Computed values

r²SCAN gives a Zn atom (with a share of the trapped electrons; neighbours O at 1.91 and 1.93 Å; nearest metal In at 2.61 Å; 1.48 Å from the defect) at an O vacancy with one H 3.6 Å away (charge -1; as H on metal; the missing O was bonded to 2 In and 1 Ga; the metals nearest to the vacant site are Zn at 1.5 Å, In at 1.9 Å, Zn at 2.1 Å, Zn at 2.6 Å and Ga at 3.0 Å) in amorphous InGaZnO4 (cooled at 270 K/ps) (remark: a learned potential made the glass; metals trap two of the electrons, and in HSE06 such forms are almost never as stable as charge +1; includes a lasting rearrangement of the glass) a gain of s electrons in the atom's sphere (relative to the same atom without the defect) of 0.12.